compound; space group; theory; excess enthalpy over a mechanical mixture of I212121 AgInSeTe and I212121 AgInSTe [meV per atom]
Ag₂In₂SeSTe₂; C2; r2SCAN0; -0.334